| formula | case | method | remark | trace of the relaxation volume tensor [Å3] | slope of the defect formation energy versus biaxial strain in the (001) plane (tensile positive) [meV/%] | dE_f/dε (uniaxial stress ∥ [100], tensile ε > 0) [meV/%] |
|---|---|---|---|---|---|---|
| ruthenium | rhenium on a lattice site | r2SCAN | the same calculation in PBEsol missed its lab check | 1.1 | -30 | -11 |